Computed values

GGA-PBEsol gives Hg2Cd2BeS5 (P1, no. 1) an energy of mixing from BeCd4S5 and BeHg4S5 in the I-4 structure of 0.341 meV/atom.